{"formula": "rhombohedral Li3MnAl3O7 (lithium manganese aluminum oxide)", "sg": "R3m, rhombohedral", "xc": "r2SCAN+U", "maximum on-site magnetic moment [μB]": 3.70, "magnetisation μ0M [T]": 0.00, "energy gain of the FM state over the most stable alternative spin configuration [meV per magnetic atom]": -429}
{"formula": "triclinic Mo2O5 (molybdenum oxide)", "sg": "P-1, triclinic", "xc": "r2SCAN+U", "maximum on-site magnetic moment [μB]": 1.50, "magnetisation μ0M [T]": 0.00, "energy gain of the FM state over the most stable alternative spin configuration [meV per magnetic atom]": -9.3}
{"formula": "hexagonal intermetallic CaTi5Ag", "sg": "P6/mmm, hexagonal", "xc": "DFT (r2SCAN)", "maximum on-site magnetic moment [μB]": 1.10, "magnetisation μ0M [T]": 0.00, "magnitude of the spin polarisation P at the Fermi energy [%]": 0.00, "energy gain of the FM state over the most stable alternative spin configuration [meV per magnetic atom]": -32}
{"formula": "NiCo3S4", "sg": "R-3m", "xc": "r2SCAN+rVV10", "maximum on-site magnetic moment [μB]": 1.66, "magnetisation μ0M [T]": 0.00, "magnitude of the spin polarisation P at the Fermi energy [%]": 0.00}